hydroxylated monoclinic HfO2(-111), with 2.3 terminal OH and 2.3 bridging OH per nm², band of the O-H stretch of hydrogen-bonded OH bonded to two Hf (the higher in wavenumber of 2 such; one mode per cell) at the reacting site before the step (O)2HfCl2* + H2O → (O)2HfCl(OH)* + HCl (earlier: HfCl4 binds at O-H and loses Cl as HCl, then the grafted group loses Cl as HCl to another O-H), 1.3 nm² cell; rev-vdW-DF2; average interatomic distance in the bonds that stretch 0.993 Å
the aqueous cleavage of the Si-Si bond of SiF-Si across the dimer of a nine-atom cage cut from Si(100) and capped with H (a cluster model of silicon) by HF, 3 further explicit waters, etchant at 1 mol/L, associative path; LC-ωPBE-D3(BJ)/SMD//B3LYP-D4 (remark: this method missed its lab check; the change with temperature is unreliable); log₁₀(k_TST/s⁻¹) per bond (80 °C, [etchant] = 1 M) -1.6
amorphous InGaZnO_x (In/Ga/Zn molar ratio 3/1/2), Ga atom (bonded to 4 O; 3.02 Å from the defect) at an O vacancy (charge 0; the missing O was bonded to 1 In, 1 Ga and 2 Zn; nearest metals In at 1.4 Å, Zn at 1.8 Å, Zn at 2.6 Å, Ga at 3.0 Å and Ga at 3.6 Å); DFT (r2SCAN) (remark: not checked against measurements; a learned potential made the glass; with the core hole its sign may differ); Ga 1s binding energy shift in the initial-state approximation, relative to the Ga mean in the pristine film 0.03 eV; initial-state contribution to the Ga 1s binding energy shift, referenced to the same atom with no defect present -0.04 eV
reaction CH2C* → CH2* + C* on N-terminated ε-TaN(10-11); optB88-vdW//rev-vdW-DF2 (remark: not checked against measurements); energy change of the surface reaction, each species adsorbed on its own 0.37 eV
Si(111), with one H on each top Si atom, etch step (*Si)GeH(OH)2 + H2O(g) → *SiH + GeH(OH)3(g) (H2O breaking the last Ge-Si back bond), 1.15 nm² cell; r2SCAN+rVV10 (remark: not checked against measurements); adsorption energy before reaction (negative if bound) -0.42 eV; energy of reaction between the separated reactants and the separated products 0.10 eV; reaction energy before product desorption, relative to the separated reactants -0.12 eV; E_des(product) 0.23 eV
vanadium on W's site beside an adatom of H in free-standing monolayer 2H-WS2; hybrid DFT (HSE06) (remark: the same atoms are lower as another defect; such values missed their lab check); (+/0) thermodynamic transition level above the valence band edge -0.22 eV; (+/0) thermodynamic transition level below the conduction band edge 2.58 eV; CTL (+1/0) w.r.t. vacuum -6.33 eV; (0/−) thermodynamic transition level above the valence band edge 1.81 eV; (0/−) thermodynamic transition level below the conduction band edge 0.55 eV; CTL (0/-1) w.r.t. vacuum -4.30 eV
surface reaction CHNC* + O* ⟶ CNC* + OH* on the Co(0001) slab; optB88-vdW//rev-vdW-DF2 (remark: not checked against measurements); energy change of the surface reaction, each species adsorbed on its own 0.41 eV
gas-phase dissociative electron attachment e⁻ + S(OH)(OiPr) → S(OiPr) + OH⁻; B2GP-PLYP-D3(BJ)//ωB97X-D3(BJ) (remark: not checked against measurements); 0 K thermochemical threshold energy 1.24 eV
aqueous Ge(SiH3)2F-SiH3 + OH⁻ reaction (Ge–Si cleavage, SiGe cluster model), 3 further explicit waters, etchant at 1 mol/L, associative path; ωB97M-V/SMD//B3LYP-D4 (remark: this method missed its lab check); ΔEel(separated reactants → reactant complex) -41.4 kJ mol⁻¹; relative electronic energy of TS1 (Ge–O formation and 2 H transfers, separated reactants taken as zero) -31.0 kJ mol⁻¹; electronic energy of INT1 (adduct) relative to the isolated reactants -81.6 kJ mol⁻¹; ΔE(TS2, Ge–Si cleavage) relative to separated reactants 42.6 kJ mol⁻¹; ΔE_elec of INT2 (bond broken, new group on the center) vs. separated reactants 8.9 kJ mol⁻¹; TS3 electronic energy (H transfer, vs. free reactants) 35.4 kJ mol⁻¹
clean β-Ga2O3(010) slab, C atom (in C5H7O2; bonded to H and 2 C) of reacted acetylacetone (enol) (split into C5H7O2 (on Ga) and H (on O)), coverage 0.73 per nm²; HSE06 ΔSCF on r2SCAN+rVV10 geometries (remark: its lab check passed, but had no case like this; the surface is metastable, as it has a lower form; other products may be lower); C 1s BE (vs. E_vac of the adsorbate-free surface, one-point calibration to experiment) 290.67 eV
nitrogen substituting for oxygen in amorphous InGaZnO4, at an O site originally bonded to Ga at 1.86 Å, Zn at 1.97 Å, In at 2.21 Å, Fermi level at the conduction band minimum, against ½N2 and ½O2; HISS (remark: a learned potential made the glass; not checked against measurements, and a related check on crystals missed; a single hole may be bound too weakly; one site in one model); formation energy in charge state 0 4.81 eV
the gas-phase reaction Fe(thd)3 → Fe(thd)2 + thd, thd: 2,2,6,6-tetramethyl-3,5-heptanedionato; r2SCAN-D4//PBE0-D3(BJ) (remark: not checked against measurements; a ground state's spin is unsure); DH_298 (bond dissociation enthalpy) 265.2 kJ mol⁻¹
Al_6 cluster on uncovered β-Si3N4(0001), lowest form found, unreacted with the surface; r2SCAN+rVV10 (remark: this method missed its lab check; the surface is metastable, as it has a lower form; the flat form isn't level); ΔE per atom relative to bulk metal -0.78 eV; binding energy per atom relative to free atoms (positive = bound) 4.52 eV; fragmentation energy into adsorbed clusters of 4 and 2 atoms 0.27 eV; fragmentation energy into adsorbed clusters of 3 and 3 atoms -1.23 eV
gaseous GaMe2F, name: fluorodimethylgallium; ωB97X-D3(BJ); zero-point energy 2.011 eV
Ir(111) slab with a p(2×2) array of O adatoms in threefold fcc positions (¼ monolayer), C atom (bonded to 3 H and In; one of 3 alike) of intact adsorbed InMe3, coverage 0.98 per nm²; RPBE ΔSCF on r2SCAN+rVV10 geometries (remark: its lab check passed, but had no case like this; at best metastable, as a reacted form is lower); C 1s core-level binding energy relative to EF (calibrated against one experimental peak) 282.03 eV
F-43m 3C-SiC with Sb impurities filling 3.7% of the Si sites (N_Sb = 1.8×10²¹ cm⁻³), periodic array of neutral dopants, at the undoped r2SCAN lattice, no spin-orbit coupling; TASK on r2SCAN geometries (remark: the same calculation in HSE06 missed its lab check); optical effective mass of the undoped host in the rigid-band approximation at the same electron concentration 0.356 m0; unscreened plasma frequency ħω_p (rigid-band model of the undoped host, same electron density) 2.63 eV